{"compound": "Ca4Sb2S", "space_group": "I-42d, No. 122", "method": "hybrid DFT (HSE06)", "mean atomic volume [Å3/atom]": 28.5}
{"compound": "C4H9NO4Se", "space_group": "Pc, No. 7", "system": "under 3 GPa pressure", "method": "HSE06+D3", "computed band gap Eg [eV]": 5.01}
{"compound": "bismuth oxyiodide (BiOI)", "system": "two-dimensional (2D) nanosheet", "method": "DFT (LDA)", "hole effective mass (harmonic mean over directions) [m0]": 0.451}
{"compound": "Ba2SnBi5", "space_group": "I4mm, No. 107", "method": "hybrid DFT (HSE06)", "heat of formation [eV atom⁻¹]": -0.50}